Computed values

When Sc3HfP4 (space group Cmmm) is calculated with r2SCAN, the compression modulus is 114 GPa.

When Ba3Sn4Bi (space group I4/mcm) is calculated with r2SCAN, the compression modulus is 30 GPa.

When ordered Ba0.5Sr0.5CuSeF (space group P4mm) is calculated with r2SCAN shifted to the HSE06 gap, the n⊥c (λ = 589 nm) is 2.54 and the n (E ∥ c, λ = 589 nm) is 2.32.

We ran r2SCAN+rVV10 on C2H3BF4LiN (space group P2_1/c) and found that its number of 1s electrons per hydrogen atom in filled states is 0.7, its normalized first moment of the occupied H 1s projected density of states about the VBM is -4.31 eV, its number of 2p electrons per fluorine atom in filled states is 5.6 and its normalized first moment of the occupied F 2p projected density of states about the VBM is -2.76 eV.

We ran r2SCAN on Sr2YHfO6 (space group P2_1/c) (remark: metallic, and in good metals electrons carry most of the heat) and found that its ratio of bulk to shear moduli (K/G) is 2.16, its longitudinal sound velocity vL is 5.85 km/s, its shear wave velocity is 3.13 km/s, its vm is 3.49 km/s, its T_Debye is 425 K and its lower limit of lattice thermal conductivity is 1.1 W m⁻¹ K⁻¹.

We ran r2SCAN on Y4AuSe2S (space group P2/m) and found that its Y 4d partial density of states at the Fermi level per eV per Y atom is 0.82, its Au 5d partial density of states at the Fermi level per eV per Au atom is 0.067, its Se 4p partial density of states at the Fermi level per eV per Se atom is 0.11 and its S 3p partial density of states at the Fermi level per eV per S atom is 0.057.

When ScNiPt6 (space group P4/mmm) is calculated with r2SCAN, the magnitude of the Ni spin magnetic moment with spin-orbit coupling is 1.16 μ_B.

We ran r2SCAN on CoPt3 (space group C2/m) and found that its CIE L* is 86, its color coordinate a* is 1, its CIELAB b* is 3 and its chroma C* is 3.

We ran r2SCAN+rVV10 on K4CeBi3S8 (space group R-3m) and found that its Bi–S nearest-neighbor distance is 2.85 Å, its Ce–S nearest-neighbor distance is 2.86 Å and its K–S nearest-neighbor distance is 3.17 Å.

When YBiGeO5 (space group Pbca) is calculated with r2SCAN, the number of 4d electrons per yttrium atom in filled states is 1.1, the normalized first moment of the occupied Y 4d projected density of states about the VBM is -2.64 eV, the number of 6s electrons per bismuth atom in filled states is 1.7, the normalized first moment of the occupied Bi 6s projected density of states about the VBM is -7.73 eV, the number of 6p electrons per bismuth atom in filled states is 1.4 and the normalized first moment of the occupied Bi 6p projected density of states about the VBM is -3.12 eV.

When Sc8ZnC4 (space group C2/m) is calculated with r2SCAN, the mean Bader effective charge QB of Sc is 1.44 e, the mean Bader effective charge QB of Zn is -1.88 e and the mean Bader effective charge QB of C is -2.42 e.

When CsIn2Br3 (space group Pmc21) is calculated with r2SCAN+rVV10, the average volume of cesium atoms by Bader partitioning is 38.6 Å^3, the average volume of indium atoms by Bader partitioning is 28.0 Å^3 and the average volume of bromine atoms by Bader partitioning is 40.0 Å^3.